{"compound": "bare (100) face of TiN", "system": "surface Ti atom (bonded to 5 N, and to C of the adsorbate; 0.1 Å below the adsorbate-free surface's top heavy atom) beside intact adsorbed AlEt3, at a coverage of 0.86/nm²", "method": "PBEsol ΔSCF on r2SCAN+rVV10 geometries", "remark": "its lab check passed, but had no case like this", "ΔE_B(Ti 2p3/2) relative to the substrate line [eV]": 0.03}